Computed values

Sn substituting for one Si atom in the first atomic plane of the Si-terminated (021) surface of TiSi2 in the C49 structure, cell axes ordered a < c < b | rev-vdW-DF2 (remark: the real surface would probably be partly covered by its own adatoms) | vertical offset of Sn above the highest atoms of the clean substrate: 0.51 Å | Sn off-centering distance: 0.52 Å | Sn–Si nearest-neighbour distance: 2.71 Å | Sn–Ti nearest-neighbour distance: 2.98 Å | net Bader charge of Sn: -0.19 e | largest atomic displacement in the host lattice: 0.14 Å